Computed values

Crystal, Space group, Method, Remark, Isotropic aggregate VS [km/s], Debye temperature derived from elastic moduli [K]
GaInOSe2, "Cc, no. 9", r2SCAN, doubtful: it relaxed to a cell whose proportions differ from the given one's by over 8%, 1.375, 155.6
ZnCaSrAs2, "Cmc2_1, no. 36", PBEsol, -, 2.589, 295.0
InCdPd10, "C2/m, no. 12", PET-OMAD-S (machine-learned potential), -, 2.031, 275.4
Ta2SbAsO10, P-4, PBEsol, -, 2.800, 392.8
Rb3CsBr3I, "Amm2, no. 38", PBEsol, -, 1.305, 122.8
Al3Ga4Sb7, "R3m, no. 160", PBEsol, -, 2.466, 266.1
strontium metaborate, "Cccm, no. 66", PBEsol, -, 3.817, 574.9
Hg3Zn2MgS5Se, "Cm, no. 8", PET-OMAD-S (machine-learned potential), -, 1.789, 210.3
AlGa2In2P5, "R3m, no. 160", PBEsol, -, 3.152, 371.5
GaAlSe5, "I-4, no. 82", LDA, -, 2.255, 258.8
CuYS2, "P2/m, no. 10", PBEsol, -, 2.853, 351.0
RhCoLa2Si6, "Amm2, no. 38", HSE06, -, 3.638, 466.2
In6P5As, "P-4m2, no. 115", PBEsol, -, 2.521, 283.4
Pt2CoNiCu2Al4, Cm, EAM (force field), -, 2.128, 291.0
Ag2SrSiS3Se, "P1, no. 1", HSE06, -, 1.847, 217.4
ScLu3S3O4, "Amm2, no. 38", MACE-MPA-0+D3(BJ) (machine-learned potential), -, 2.551, 343.0
Ta2NbAsP2, Cc, PBEsol, -, 3.364, 441.8
NbCrMo, Imma, SevenNet-0 (machine-learned potential), -, 2.043, 276.4
CuSc6P2, "P-62m, no. 189", PBEsol, -, 3.495, 438.5
CdZnSr4, "Cmmm, no. 65", PBEsol, -, 1.871, 185.1
LiTaNb2O8, Cm, PBEsol, -, 3.054, 430.5
HgZnCd4Se6, "Cm, no. 8", PBEsol, -, 1.660, 184.9
Zr4AsP3Te2Se2, "P1, no. 1", PBEsol, -, 3.365, 407.6
Ga5PAs4, "R3m, no. 160", PBEsol, -, 2.972, 349.6